r²SCAN run on In2Ga4PAs5 (P3m1), neutral Ga vacancy (site 4 of 4), 36-atom cell finished: computed gap between filled and empty levels = 0.000 eV
GGA-PBEsol run on V₃Ni₄Si₄ (Immm, no. 71), Ge on the Si site (Ge_Si) (8-fold site), 1 in 12 finished: substitution energy = 0.63 eV
r²SCAN run on calcium zirconium oxide(112̄0) surface (R3c, no. 161), 11.3 Å film finished: mean distance to the nearest neighbour = 2.087 Å, distance between the film's outermost nuclei = 10.25 Å, shortest distance between two atoms = 1.947 Å
GGA-PBEsol run on Zr3Pd4As4 (I-42m) finished: mean electron effective mass = 0.40 electron masses
PET-OMat-S (machine-learned potential) run on IrCu₂Al₃ (P4/mmm, no. 123), neutral interstitial N (Nᵢ), 24-atom cell, from the pure elements finished: formation energy = 0.83 eV
MACE-MPA-0 (machine-learned potential) run on SnGeSe2 (P3m1), Li substituting for Ge (site 2 of 3), 1 in 9 finished: substitution energy = -1.76 eV
r²SCAN run on Fe₄Co₃NiPt₄ (Imm2, no. 44) finished: formation energy = -0.20 eV per atom
DFT-LDA run on Mo₃ReS₄Se₄ (Imm2, no. 44), W on the Mo site (W_Mo) (next to 4 S and 2 Se), 1 in 6 (remark: doubtful: the average over energy may be far from the value at the Fermi level itself, and can even change the other way) finished: density of states within about 0.4 eV of the Fermi level = 0.236 states/eV per atom
HSE03 run on Rh4Ni (I4/mmm), neutral C interstitial, 25-atom cell finished: density of states within about 0.4 eV of the Fermi level = 0.990 states/eV per atom
r²SCAN run on Ge₇Si (P2₁/m, no. 11), Sb on the Si site (Sb_Si), 1 in 4 finished: lattice constant a = 9.523 Å, lattice constant b = 4.047 Å, lattice constant c = 9.552 Å, mean distance from the doped site to its 4 nearest neighbours = 2.634 Å, change in volume per atom = 2.532 %
r²SCAN run on Sc₂IrAl (Fm3̄m, no. 225), neutral vacancy on the Sc sublattice (V_Sc), 32-atom cell finished: mean outward shift of the defect site's first shell of neighbours = -0.573 Å, largest shift of a host atom = 1.051 Å
GGA-PBEsol run on Hf₂ZrTi₅N₈ (R3m, no. 160) finished: formation energy = -1.88 eV per atom
HSE run on RuSn₂ (I4/mcm, no. 140), Ge on the Sn site (Ge_Sn), 25% Ge finished: density of states within about 0.4 eV of the Fermi level = 0.440 states/eV per atom
mBEEF run on BeCdSSe (P3m1, no. 156), neutral vacancy on the Cd sublattice (V_Cd), 36-atom cell, from the pure elements (remark: doubtful: it includes the strain energy of another functional's geometry) finished: formation energy = 1.80 eV
HSE run on BaCaPb₄ (Pnma, no. 62) (remark: doubtful: the cell and its end members may not have kept one structure) finished: energy of mixing from BaPb2 and CaPb2 in the Pnma structure = 25.09 meV/atom
HSE run on MgCd₃Zn₂S₆(101̄0) surface (P31m, no. 157), 12.0 Å film finished: computed smallest direct gap = 3.140 eV